Calculated properties

formula, symmetry, system, theory, calculated minimum direct band gap [eV]
Al4Te2SeS, P3m1, +0.8% biaxial strain in the (0001) plane, PBE0@PBE, 2.406
GaScO3, C2/m, on the lattice of GaAlO3, r2SCAN meta-GGA, 4.565